First-principles data

Q: What does ωB97M-V/C-PCM//B3LYP-D4 give for Si-Cl bond cleavage in Si(SiH3)3-Cl (cluster model of halogen-etched Si) by aqueous HF2⁻ (1 further explicit water, etchant at 1 mol/L, associative path) (remark: this method missed its lab check; no saddle was found, so a constrained structure stands in for it; with so few waters the separated reactants lie too high, so the etchant seems too reactive)?
A: The free energy of the second transition state (Si–Cl bond breaking) relative to the isolated reactants at 25 °C is -20.5 kJ/mol.

Q: What does LC-ωPBE-D3(BJ)/SMD//B3LYP-D4 give for the wet-chemical oxidation of silicon by an aqueous NH3/H2O2 mixture as modeled at the Si-Si bond of the SiF3-SiH3 cluster (3 additional explicit water molecules, 1 M preassociated etchant, stepwise oxidation) (remark: this method missed its lab check; in ωB97M-V/SMD it lies below a neighboring minimum, so is no barrier from that side)?
A: The Gibbs free energy of the second transition state (H transfer) relative to the separated reactants at 25 °C is 28.1 kJ/mol.

Task: estimate the ωB97M-V/SMD//B3LYP-D4 result for the aqueous cleavage of the Si-O bond of Si(OH)2-O in the ring Si(OH)2O(SiH2O) (a cluster model of strained SiO2) by two HF (associative mechanism, 3 additional explicit waters, preformed etchant complex at 1 mol/L) (remark: this method missed its lab check; in ωB97M-V/SMD it lies below a neighboring minimum, so is no barrier from that side).
Answer: relative Gibbs energy of TS2 at 25 °C (Si-O cleavage and 3 H transfers, separated reactants set to zero) -10.9 kJ/mol

Q: What does ωB97M-V/SMD//B3LYP-D4 give for the wet-etch step in which aqueous OH⁻ breaks the Si-N bond of the SiCN cluster model SiF3-NHCH3 (associative pathway, 3 additional explicit waters, etchant concentration 1 mol/L) (remark: this method missed its lab check; in ωB97M-V/SMD it lies below a neighboring minimum, so is no barrier from that side)?
A: The G(TS2, 2 H transfers) − G(separated reactants) at 25 °C is 12.2 kJ/mol.

Task: estimate the r²SCAN-D4/SMD//B3LYP-D4 result for the aqueous cleavage of the Si-O bond of Si(OSiH3)(OH)2-OSiH3 (a cluster model of SiO2) by HF2⁻ (6 further explicit waters, etchant at 1 mol/L, associative path) (remark: this method missed its lab check; in ωB97M-V/SMD it lies below a neighboring minimum, so is no barrier from that side).
Answer: Gibbs free energy of the second transition state (H transfer) relative to the separated reactants at 25 °C 32.9 kJ/mol

Q: What does r²SCAN-D4/SMD//B3LYP-D4 give for Si-O cleavage by aqueous HF/HCl in a Si(OSiH3)(OH)F-OSiH3 cluster representing SiO2 (associative mechanism, 3 additional explicit waters, preformed etchant complex at 1 mol/L) (remark: this method missed its lab check; in ωB97M-V/SMD it lies below a neighboring minimum, so is no barrier from that side)?
A: The Gibbs free energy of the second transition state (H transfer) relative to the separated reactants at 25 °C is 34.8 kJ/mol.

Q: What does LC-ωPBE-D3(BJ)/SMD//B3LYP-D4 give for the breaking of the Si-Ge bond in a cluster model of SiGe, SiH2(GeH3)-GeH3, on reaction with HF in the aqueous phase (associative pathway, 6 additional explicit waters, etchant concentration 1 mol/L) (remark: this method missed its lab check; no saddle was found, so a constrained structure stands in for it)?
A: The free energy of the second transition state (Si–Ge bond breaking) relative to the isolated reactants at 25 °C is 108.5 kJ/mol.

Q: What does r²SCAN-D4/SMD//B3LYP-D4 give for Si-Si bond cleavage in Si(SiH3)(OH)2-SiH3 (a cluster model of silicon) by OH⁻ in aqueous solution (associative pathway, 4 additional explicit waters, etchant concentration 1 mol/L) (remark: this method missed its lab check; in ωB97M-V/SMD it lies below a neighboring minimum, so is no barrier from that side)?
A: The Gibbs energy change from the separated reactants to transition state 2 (Si–Si bond scission) at 25 °C is 14.4 kJ/mol.

Q: What does ωB97M-V/SMD//B3LYP-D4 give for rupture of the silicon–oxygen bond of the low-k organosilicate model compound Si(OSiH3)2(CH3)-OSiH3 by the combined action of HF and H3O⁺ in an aqueous medium (associative mechanism, 3 additional explicit waters, preformed etchant complex at 1 mol/L) (remark: this method missed its lab check; in ωB97M-V/SMD it lies below a neighboring minimum, so is no barrier from that side)?
A: The Gibbs free energy of the second transition state (H transfer) relative to the separated reactants at 25 °C is 77.1 kJ/mol and the TS3 free energy vs. free reactants (Si-O bond rupture, 25 °C) is 56.2 kJ/mol.

Q: What does r²SCAN-D4/SMD//B3LYP-D4 give for Ge(OH)3-OH(aq) hydrolysis via Ge–O scission (3 additional explicit water molecules, pure water, associative mechanism) (remark: this method missed its lab check; in ωB97M-V/SMD it lies below a neighboring minimum, so is no barrier from that side)?
A: The G(TS2, 2 H transfers) − G(separated reactants) at 25 °C is 39.3 kJ/mol, the TS3 Gibbs energy vs. free reactants (2 H transfers, 25 °C) is 39.9 kJ/mol and the ΔG(isolated reactants → Ge–O cleavage TS4) at 25 °C is 28.6 kJ/mol.

Task: estimate the r²SCAN-D4/SMD//B3LYP-D4 result for the aqueous Zr(OH)F2-OZr(OH)3 + H2O2 reaction (Zr–O cleaved, etchant O–O bond preserved, ZrO2 cluster model) (pathway with the entering group first bound to the metal, at 1 M etchant with 3 more explicit waters) (remark: this method missed its lab check; in ωB97M-V/SMD it lies below a neighboring minimum, so is no barrier from that side; includes the metal's uptake of water; the metal may hold too few waters; forms with a further bridge, which can be much lower, were left out).
Answer: Gibbs free energy of the second transition state (H transfer) relative to the separated reactants at 25 °C -97.9 kJ/mol

Task: estimate the PBE0-D3(BJ)/SMD//B3LYP-D4 result for the Sn-O bond-breaking step in wet etching of a tin-oxo resist by aqueous H3PO4 (cluster model Sn(CH3)2(OH)-OSn(OH)2CH3) (pathway with the entering group first bound to the metal, at 1 M etchant with 3 more explicit waters) (remark: this method missed its lab check; no saddle was found, so a constrained structure stands in for it; includes the metal's uptake of water; the metal may hold too few waters; forms with a further bridge, which can be much lower, were left out).
Answer: free energy of the second transition state (Sn–O bond breaking) relative to the isolated reactants at 25 °C -24.5 kJ/mol